Compound; Space group; Case; Theory; Birefringence at 589 nm
BiCa2Cl; R-3m, #166; gap: own, wavelength: 589, thickness: 500; r²SCAN+rVV10; 0.791